Q: What does PET-OMAD-S (machine-learned potential) give for TiAg2Al (Fm-3m, No. 225)?
A: The arithmetic mean of the Voigt and Reuss shear moduli is 28.09 GPa, the VRH Young's modulus is 78.05 GPa, the C11 is 124.6 GPa, the C12 is 114.3 GPa, the C44 is 70.88 GPa and the ν_VRH is 0.390.

Task: estimate the PET-OMat-S (machine-learned potential) result for Pd2Ga2Al (P-3m1, No. 164).
Answer: arithmetic mean of the Voigt and Reuss shear moduli 37.91 GPa, VRH Young's modulus 101.8 GPa, C11 154.9 GPa, C12 78.09 GPa, C13 76.71 GPa and C33 208.5 GPa

Task: estimate the PET-OMat-S (machine-learned potential) result for AgCd2InSe4 (Cm).
Answer: arithmetic mean of the Voigt and Reuss shear moduli 13.96 GPa, VRH Young's modulus 37.70 GPa, ν_VRH 0.350, longitudinal acoustic velocity (polycrystalline average) 3.358 km/s, vt (polycrystal) 1.611 km/s and θD^el 174.6 K

Task: estimate the PET-MAD-S 1.6 (machine-learned potential) result for ScPt2Ag (I4/mmm, No. 139).
Answer: arithmetic mean of the Voigt and Reuss shear moduli 69.03 GPa, VRH Young's modulus 180.2 GPa, C11 215.0 GPa, C12 108.8 GPa, C13 125.9 GPa and C33 238.2 GPa

Q: What does PET-OMat-S (machine-learned potential) give for RbMoF6 (R-3, No. 148)?
A: The arithmetic mean of the Voigt and Reuss shear moduli is 6.54 GPa, the VRH Young's modulus is 16.99 GPa, the C11 is 27.83 GPa, the C12 is 11.82 GPa, the C13 is 6.04 GPa and the C33 is 24.89 GPa.

Q: What does GGA-PBEsol give for ZrNH (F-43m, No. 216)?
A: The arithmetic mean of the Voigt and Reuss shear moduli is 103.4 GPa, the VRH Young's modulus is 265.4 GPa, the C11 is 349.4 GPa, the C12 is 130.8 GPa and the C44 is 99.69 GPa.

Q: What does MACE-MPA-0 (machine-learned potential) give for YPdAl5 (P4/mmm, No. 123)?
A: The arithmetic mean of the Voigt and Reuss shear moduli is 67.07 GPa, the VRH Young's modulus is 161.5 GPa, the C11 is 176.0 GPa, the C12 is 29.37 GPa, the C13 is 52.47 GPa and the C33 is 205.4 GPa.

Q: What does PET-OMat-S (machine-learned potential) give for In5Al3P4Sb4 (R3m, No. 160)?
A: The arithmetic mean of the Voigt and Reuss shear moduli is 24.50 GPa, the VRH Young's modulus is 63.09 GPa, the C11 is 84.36 GPa, the C12 is 31.51 GPa, the C13 is 28.90 GPa and the C33 is 99.13 GPa.

Task: estimate the GGA-PBEsol result for GaSbO4 (C2/m, No. 12).
Answer: arithmetic mean of the Voigt and Reuss shear moduli 55.25 GPa, VRH Young's modulus 148.7 GPa, ν_VRH 0.345, longitudinal acoustic velocity (polycrystalline average) 6.436 km/s and vt (polycrystal) 3.129 km/s

Q: What does PET-OMat-S (machine-learned potential) give for Be2Si2P3As (C2)?
A: The arithmetic mean of the Voigt and Reuss shear moduli is 64.05 GPa, the VRH Young's modulus is 154.5 GPa, the ν_VRH is 0.206, the longitudinal acoustic velocity (polycrystalline average) is 7.750 km/s, the vt (polycrystal) is 4.715 km/s and the θD^el is 598.0 K.

Q: What does DFT-LDA give for ZnCdHg2SeTe3 (Pmm2, No. 25)?
A: The arithmetic mean of the Voigt and Reuss shear moduli is 16.93 GPa, the VRH Young's modulus is 45.68 GPa, the highest zone-center phonon frequency of the computed cell is 185.4 1/cm, the mixing enthalpy with respect to Pmm2 Cd2Hg2SeTe3 and Pmm2 Zn2Hg2SeTe3 is 6.626 meV per atom, the ν_VRH is 0.349 and the longitudinal acoustic velocity (polycrystalline average) is 3.184 km/s.

Q: What does GGA-PBEsol give for ScTi2TaO8 (I-4m2, No. 119)?
A: The arithmetic mean of the Voigt and Reuss shear moduli is 35.75 GPa, the VRH Young's modulus is 101.3 GPa, the C11 is 290.9 GPa, the C12 is 167.0 GPa and the C13 is 137.8 GPa.

Q: What does MACE-MPA-0 (machine-learned potential) give for SrAg2Se2 (P-3m1, No. 164)?
A: The arithmetic mean of the Voigt and Reuss shear moduli is 16.52 GPa, the VRH Young's modulus is 44.34 GPa, the C11 is 74.00 GPa, the C12 is 36.05 GPa, the C13 is 31.24 GPa and the C33 is 76.22 GPa.

Q: What does SevenNet-0 (machine-learned potential) give for K2PtTe2 (Cmc21, No. 36)?
A: The arithmetic mean of the Voigt and Reuss shear moduli is 7.17 GPa, the VRH Young's modulus is 19.10 GPa, the ν_VRH is 0.332, the longitudinal acoustic velocity (polycrystalline average) is 2.383 km/s, the vt (polycrystal) is 1.194 km/s and the θD^el is 122.0 K.

Q: What does PET-OMat-S (machine-learned potential) give for Cs2SnH6 (Fm-3m)?
A: The arithmetic mean of the Voigt and Reuss shear moduli is 5.57 GPa, the VRH Young's modulus is 14.21 GPa, the C11 is 17.52 GPa, the C12 is 7.09 GPa, the C44 is 5.82 GPa and the ν_VRH is 0.276.

Q: What does SevenNet-0 (machine-learned potential) give for ReAlSn (I4mm)?
A: The arithmetic mean of the Voigt and Reuss shear moduli is 23.73 GPa, the VRH Young's modulus is 66.57 GPa, the C11 is 205.8 GPa, the C12 is 162.5 GPa, the C13 is 99.19 GPa and the C33 is 92.37 GPa.